Simulation summary

At the r²SCAN level, Rb4Hf5O12 (P-3m1, No. 164) shows a nearest neighbours (Hf–O) of 1.96 Å and a nearest neighbours (Rb–O) of 2.77 Å.

According to r2SCAN+rVV10, AgSeBr4 (C2/c, No. 15) has a nearest neighbours (Se–Br) of 2.46 Å and a nearest neighbours (Ag–Br) of 2.78 Å.

At the r2SCAN+rVV10 level, RbTlZn2Cl6 (C2/c) shows a nearest neighbours (Zn–Cl) of 2.23 Å, a nearest neighbours (Rb–Cl) of 3.34 Å and a nearest neighbours (Tl–Cl) of 3.34 Å.

According to r²SCAN, La2SnSi2 (P4/mbm, No. 127) has a nearest neighbours (Si–Si) of 2.37 Å, a nearest neighbours (Sn–Si) of 3.06 Å and a nearest neighbours (La–Si) of 3.16 Å.

According to r2SCAN+U, FePaAsO5 (C2/c, No. 15) has a nearest neighbours (As–O) of 1.73 Å, a nearest neighbours (Fe–O) of 1.93 Å and a nearest neighbours (Pa–O) of 2.16 Å.

According to r²SCAN, RbCuUS3 (Cmcm, No. 63) has a nearest neighbours (Cu–S) of 2.29 Å, a nearest neighbours (U–S) of 2.71 Å and a nearest neighbours (Rb–S) of 3.37 Å.

According to r²SCAN, YTiP (P4/nmm) has a nearest neighbours (Ti–P) of 2.62 Å and a nearest neighbours (Y–P) of 2.89 Å.

According to r²SCAN, La11Pd4Al9 (Cmmm) has a nearest neighbours (Al–Al) of 2.84 Å, a nearest neighbours (Pd–Al) of 2.85 Å, a nearest neighbours (La–Pd) of 2.97 Å and a nearest neighbours (La–Al) of 3.30 Å.

At the r²SCAN level, SrRu2Si2 (I4/mmm) shows a nearest neighbours (Ru–Si) of 2.36 Å and a nearest neighbours (Sr–Ru) of 3.31 Å.

According to r²SCAN, Ag3Zn4Al2 (C2/m, No. 12) has a nearest neighbours (Ag–Al) of 2.69 Å, a nearest neighbours (Zn–Zn) of 2.71 Å and a nearest neighbours (Ag–Zn) of 2.75 Å.

According to r²SCAN, Ta2FePt (P4/mmm, No. 123) has a nearest neighbours (Ta–Fe) of 2.63 Å and a nearest neighbours (Pt–Pt) of 2.87 Å.

According to r2SCAN+rVV10, Cs3Pm2YS6 (C2/m, No. 12) has a nearest neighbours (Y–S) of 2.78 Å, a nearest neighbours (Pm–S) of 2.84 Å and a nearest neighbours (Cs–S) of 3.46 Å.

According to r²SCAN, Ti12Sn3Sb (Pmmm, No. 47) has a nearest neighbours (Ti–Ti) of 2.61 Å, a nearest neighbours (Ti–Sb) of 2.94 Å and a nearest neighbours (Ti–Sn) of 2.94 Å.

At the r²SCAN level, CaRuSi (P4/nmm, No. 129) shows a nearest neighbours (Ru–Si) of 2.40 Å and a nearest neighbours (Ca–Ru) of 3.00 Å.

According to r²SCAN, Y4ScAg5 (P4/mmm, No. 123) has a nearest neighbours (Sc–Ag) of 2.98 Å and a nearest neighbours (Y–Ag) of 3.13 Å.

According to r²SCAN, Y2Ru2B2C (C2/m) has a nearest neighbours (Ru–C) of 1.89 Å, a nearest neighbours (Ru–B) of 2.08 Å and a nearest neighbours (Y–C) of 2.55 Å.

At the r²SCAN level, CoNi3Cu (R3m, No. 160) shows a nearest neighbours (Co–Ni) of 2.46 Å, a nearest neighbours (Cu–Cu) of 2.46 Å and a nearest neighbours (Ni–Ni) of 2.46 Å.

According to r2SCAN+U, K2AgPuCl8 (P-1, No. 2) has a nearest neighbours (Ag–Cl) of 2.39 Å, a nearest neighbours (Pu–Cl) of 2.57 Å and a nearest neighbours (K–Cl) of 3.05 Å.

At the r²SCAN level, WSb2O6 (P2_1, No. 4) shows a nearest neighbours (W–O) of 1.80 Å and a nearest neighbours (Sb–O) of 1.99 Å.

According to r²SCAN, Y2Cu7 (R-3m, No. 166) has a nearest neighbours (Cu–Cu) of 2.49 Å and a nearest neighbours (Y–Cu) of 2.91 Å.

According to r²SCAN, Sr6Ag5Sn (Cmmm, No. 65) has a nearest neighbours (Sr–Ag) of 3.38 Å and a nearest neighbours (Sr–Sn) of 3.40 Å.

According to r²SCAN, BaPdSnGe2 (I4mm, No. 107) has a nearest neighbours (Pd–Ge) of 2.56 Å, a nearest neighbours (Pd–Sn) of 2.74 Å and a nearest neighbours (Ba–Ge) of 3.50 Å.

At the r2SCAN+U level, FeSn2F6 (P21/c) shows a nearest neighbours (Fe–F) of 2.03 Å and a nearest neighbours (Sn–F) of 2.07 Å.

According to r²SCAN, La3MgPd12 (P4/mmm, No. 123) has a nearest neighbours (Mg–Pd) of 2.76 Å, a nearest neighbours (Pd–Pd) of 2.76 Å and a nearest neighbours (La–Pd) of 2.94 Å.